DFT results

Compound & Symmetry & System & Functional & Result \\
\hline
As4 Mg7 Mn1 & P$\bar{4}$2m & at 3 GPa & PBE & density of states within about 0.4 eV of the Fermi energy 0.492 states/eV per atom; electron spin polarization in an energy window around E$_F$ -35.13 %; largest on-site spin moment 3.075 Bohr magnetons \\
Mo3 O1 & P$\bar{3}$1c & at 4.5 GPa & PBE & density of states within about 0.4 eV of the Fermi energy 0.805 states/eV per atom \\
Ga4 Ti5 & P6$_3$/mcm & +3% uniaxial strain along [0001] & LAK & density of states within about 0.4 eV of the Fermi energy 0.958 states/eV per atom \\
C4 Si2 Ta3 Ti3 & P3m1 & +1.6% biaxial strain in the (0001) plane, other dimensions held & PBE & density of states within about 0.4 eV of the Fermi energy 0.389 states/eV per atom; strain energy 9.232 meV/atom; average in-plane normal stress (+ tensile, − compressive) 7.098 GPa \\
C5 N1 Nb2 Ta2 V2 & Pm & +1% biaxial strain in the (001) plane & LDA & density of states within about 0.4 eV of the Fermi energy 0.458 states/eV per atom \\
Hf1 O4 W1 & Pc & +1.6% biaxial strain in the (010) plane & r²SCAN & density of states within about 0.4 eV of the Fermi energy 0.362 states/eV per atom \\
TaCo3 & R-3m & - & PBEsol & density of states within about 0.4 eV of the Fermi energy 1.080 states/eV per atom \\
Ge6 Ta3 V7 & P$\bar{6}$2m & - & PBEsol & density of states within about 0.4 eV of the Fermi energy 0.729 states/eV per atom \\